{"compound": "Nb₃V₃Sn₂", "space_group": "R32", "system": "biaxially strained by -0.8% in the (0001) plane", "method": "MACE-MPA-0 (machine-learned potential)", "energy relative to the unstrained cell [meV/atom]": 1.534, "mean in-plane stress, positive in tension [GPa]": -1.820}
{"compound": "ZrSnAs₂I₂", "space_group": "P2/m", "system": "biaxially strained by +1% in the (100) plane", "method": "PBE+D3(BJ)", "remark": "doubtful", "energy relative to the unstrained cell [meV/atom]": 0.692}
{"compound": "ordered Hf₀.₂₅Ti₀.₇₅O₂", "space_group": "Cm", "system": "biaxially strained by -1% in the (100) plane", "method": "GGA-PBE", "energy relative to the unstrained cell [meV/atom]": 2.253, "mean in-plane stress, positive in tension [GPa]": -2.621}
{"compound": "BaSrTi₂O₆", "space_group": "Fm3̄m", "system": "biaxially strained by +1.2% in the (001) plane", "method": "GGA-PBEsol", "energy relative to the unstrained cell [meV/atom]": 3.789, "mean in-plane stress, positive in tension [GPa]": 4.150}
{"compound": "WMoSSe₃", "space_group": "P3m1", "system": "+1.6% strain along the [112̄0] axis, no transverse cell relaxation", "method": "GFN1-xTB (tight binding)", "energy relative to the unstrained cell [meV/atom]": 2.305, "uniaxial stress, positive in tension [GPa]": 2.403}
{"compound": "Ag₅CuSn₂", "space_group": "Pm", "system": "uniaxially strained by +3% along [100]", "method": "SevenNet-0 (machine-learned potential)", "energy relative to the unstrained cell [meV/atom]": 1.471, "uniaxial stress, positive in tension [GPa]": 0.803}
{"compound": "GeGa4Te7", "space_group": "P-3m1", "system": "-3% uniaxial strain along [1-100]", "method": "rev-vdW-DF2", "remark": "doubtful", "energy relative to the unstrained cell [meV/atom]": 2.289}
{"compound": "CoNi₂Si₆", "space_group": "P3̄m1", "system": "uniaxially strained by -1.2% along [0001]", "method": "GFN1-xTB (tight binding)", "energy relative to the unstrained cell [meV/atom]": 0.879, "uniaxial stress, positive in tension [GPa]": -1.552}
{"compound": "Ca5As3H", "space_group": "P63/mcm", "system": "-1% biaxial strain in the (0001) plane", "method": "MACE-MPA-0+D3(BJ) (machine-learned potential)", "energy relative to the unstrained cell [meV/atom]": 2.065, "mean in-plane stress, positive in tension [GPa]": -1.503}
{"compound": "SnMgSiGeN₄", "space_group": "Cm", "system": "biaxially strained by +2% in the (001) plane", "method": "GGA-PBEsol", "energy relative to the unstrained cell [meV/atom]": 7.661, "mean in-plane stress, positive in tension [GPa]": 4.911}
{"compound": "ordered Zr₀.₅Ti₀.₅O₂", "space_group": "Cmmm", "system": "applied [100]–[010] shear of +4.5%", "method": "rigid-ion Morse (force field)", "energy relative to the unstrained cell [meV/atom]": 4.850, "shear stress [GPa]": 2.968}
{"compound": "cubic CsPbCl3", "space_group": "Pm-3m", "system": "+0.8% biaxial strain in the (001) plane", "method": "GGA-PBE", "energy relative to the unstrained cell [meV/atom]": 0.647, "mean in-plane stress, positive in tension [GPa]": 0.419}